DFT results

Sn2CuO3 [P4mm] by rev-vdW-DF2 => crystallographic density Dx 5.938 g/cc, ⟨dNN⟩ 2.101 angstrom, cell parameter a 3.846 angstrom, unit cell dimension c 13.19 angstrom, average of the 4 shortest interatomic distances from the Cu site 1.957 angstrom
CdHgSeTe [P-4m2] by Stillinger-Weber (force field) => elastic constant C44 23.69 GPa, ν_VRH 0.314, speed of sound (longitudinal, polycrystalline) 3.238 km s⁻¹, S-wave velocity of the polycrystalline material 1.685 km s⁻¹, θD from elastic constants 179.1 K
SrNaSb [P63/mmc] by r2SCAN meta-GGA => hole effective mass mh* harmonically averaged over directions 0.146 m0
Mn4HfSc [P4/mmm] by GGA-PBEsol => heat of formation 0.00 eV/atom
AlPb3La12 [P4/mmm] by r2SCAN meta-GGA => heat of formation -0.43 eV/atom
GaSeTe [P1] by HSE06 hybrid DFT => calculated minimum direct band gap 1.231 eV
B6As5Sb [Pm], -3% biaxial strain in the (100) plane by sX-LDA => calculated E_gap 0.79 eV
Sc5Ag4Zn [P4/mmm] by r2SCAN+D3(BJ) => heat of formation -0.32 eV/atom